{"compound": "TiMo3", "space_group": "R-3m", "method": "optB88-vdW", "DOS within ~0.2 eV of E_F [states/eV per atom]": 0.798, "Fermi velocity averaged over the Fermi surface [10⁵ m/s]": 5.474}
{"compound": "BaCo6As2", "space_group": "P4/mmm, #123", "method": "LDA", "DOS within ~0.2 eV of E_F [states/eV per atom]": 1.116, "degree of spin polarisation around E_F [%]": -20.47, "max. atomic spin moment m_s [Bohr magnetons]": 1.591}
{"compound": "TiTaO4", "space_group": "I-4m2, #119", "system": "+1.6% biaxial strain in the (001) plane", "method": "LAK", "DOS within ~0.2 eV of E_F [states/eV per atom]": 0.265, "degree of spin polarisation around E_F [%]": 74.02, "max. atomic spin moment m_s [Bohr magnetons]": 0.707}
{"compound": "GdPd2Si2", "space_group": "I4/mmm, #139", "method": "r²SCAN", "DOS within ~0.2 eV of E_F [states/eV per atom]": 0.478, "degree of spin polarisation around E_F [%]": -10.89, "max. atomic spin moment m_s [Bohr magnetons]": 6.820}